Calculated properties

H-terminated Si(100)-(2×1) (one H per dimer atom), surface Si atom (bonded to H and 2 Si, and to Cl of the adsorbate; 0.1 Å above the adsorbate-free surface's top heavy atom) beside reacted PCl3 (split into Cl2P (on Si) and Cl (on Si)), coverage 0.85 per nm²
functional: r2SCAN ΔSCF on r2SCAN+rVV10 geometries
remark: its lab check passed, but had no case like this; other products may be lower
core-level Si 2p3/2 binding energy (from the vacuum level of the adsorbate-free surface, calibrated to one measured line): 105.05 eV
core-level Si 2p3/2 binding-energy shift (relative to the substrate's own line): 1.20 eV
initial-state part of the Si 2p3/2 shift (relative to the substrate's own line): 0.72 eV
final-state (screening) part of the Si 2p3/2 shift (relative to the substrate's own line): 0.48 eV

dried a-SiO2 slab with a free OH coverage of 1.4 nm⁻² and strained Si exposed at the surface, surface Si atom (bonded to 4 O, and to N of the adsorbate; 1.0 Å below the adsorbate-free surface's top heavy atom) beside intact adsorbed HfCp(NMe2)3, coverage 0.69 per nm²
functional: r2SCAN ΔSCF on r2SCAN+rVV10 geometries
remark: its lab check passed, but had no case like this; one small patch, and a learned potential made the glass; the surface is metastable, as it has a lower form; partly dissociated, with a bond stretched by over 18%
core-level Si 2p3/2 binding energy (from the vacuum level of the adsorbate-free surface, calibrated to one measured line): 108.40 eV
core-level Si 2p3/2 binding-energy shift (relative to the substrate's own line): -0.41 eV
initial-state part of the Si 2p3/2 shift (relative to the substrate's own line): 0.09 eV
final-state (screening) part of the Si 2p3/2 shift (relative to the substrate's own line): -0.50 eV